[ωB97M-V//ωB97X-D3(BJ)] the gas-phase ion-pair formation e⁻ + WF5Cl → WF4Cl⁺ + F⁻ + e⁻ (remark: not checked against measurements): thermochemical threshold Eth(0 K) = 10.19 eV
[CCSD(T)//ωB97X-D3(BJ)] gas-phase dissociative electron attachment e⁻ + GaMe(PH3) → Ga(PH3) + CH3⁻ (remark: not checked against measurements): thermochemical threshold Eth(0 K) = 2.55 eV
[CCSD(T)//ωB97X-D3(BJ)] gas-phase dissociative ionization e⁻ + SiEtCl2 → SiEtCl⁺ + Cl + 2 e⁻ (remark: not checked against measurements): thermochemical threshold Eth(0 K) = 11.76 eV
[r2SCAN-D4//ωB97X-D3(BJ)] polar dissociation of an isolated IrCl(CO) molecule to Ir(CO)⁺ and Cl⁻ by electron impact (remark: not checked against measurements): thermochemical threshold Eth(0 K) = 8.68 eV
[ωB97M-V//ωB97X-D3(BJ)] gas-phase dissociative electron attachment e⁻ + TiCl4(PMe3) → TiCl3(PMe3)⁻ + Cl (remark: not checked against measurements; far from the other functionals): thermochemical threshold Eth(0 K) = 1.36 eV
[B2GP-PLYP-D3(BJ)//ωB97X-D3(BJ)] the gas-phase dissociative ionization e⁻ + CF3CN → CF3C + N⁺ + 2 e⁻, parent molecule: trifluoroacetonitrile (remark: this method's mean absolute error is over its lab check's limit): thermochemical threshold Eth(0 K) = 23.74 eV
[CCSD(T)//ωB97X-D3(BJ)] formation of BBr2⁻ and neutral BBr2 by electron attachment to gas-phase B2Br4, parent molecule: diboron tetrabromide (remark: not checked against measurements): thermochemical threshold Eth(0 K) = 2.60 eV
[CCSD(T)//ωB97X-D3(BJ)] gas-phase reaction e + InCl(OH2) → In(OH2) + Cl⁺ + 2e (remark: not checked against measurements): thermochemical threshold Eth(0 K) = 17.49 eV